Computed values

crystal	case	theory	remark	minimum bond distance r_min(Hf–O) [Å]	max. Hf-O bond distance [Å]	r(Hf_surf–F_ads) [Å]
amorphous HfO2 with 6.7 F per nm²	surface Hf atom (bonded to 6 O, and to F of the adsorbate; 3.7 Å below the adsorbate-free surface's top heavy atom) beside intact adsorbed MoF6, coverage 0.84 per nm²	r2SCAN+rVV10	one small patch, and a learned potential made the glass; the surface is metastable, as it has a lower form; a bond of the surface opens	2.00	2.30	2.20